| formula | space group | system | method | γ_surf [J/m2] |
|---|---|---|---|---|
| Sc4ON3 | Pm-3m | (100) surface | r²SCAN | 1.37 |
| Er1 Nb1 Os1 Ru1 | F-43m | (100) face | r²SCAN | 2.35 |
| tau-MnAl | P4/mmm | (101) surface | r²SCAN | 1.61 |
| Mo1 S4 W1 | P-6m2 | (11-28) face | r2SCAN+rVV10 | 1.34 |